DFT (PBE) run on cubic CoCu (Pm-3m) finished: E_f = 0.3 eV atom⁻¹
r2SCAN meta-GGA run on tetragonal LaRhSi3 (I4mm) (remark: without LO-TO splitting) finished: highest phonon wavenumber at q = 0 (without LO–TO splitting) = 361 1/cm
DFT (PBE) run on orthorhombic Cr4PtC2P (Ibam) finished: average volume per atom = 10 Å³/atom
r2SCAN meta-GGA run on rhombohedral InGa2AlO6 (R3), ε_[1-100] = +1%, uniaxial (remark: doubtful) finished: hole effective mass (harmonic mean over directions) = 2.597 mₑ